DFT results

According to hybrid DFT (HSE06), the SrGaAlSe₄ (100) surface (space group P4/nbm, no. 125) (d_slab = 15.3 Å) has a calculated min. direct gap of 3.084 eV.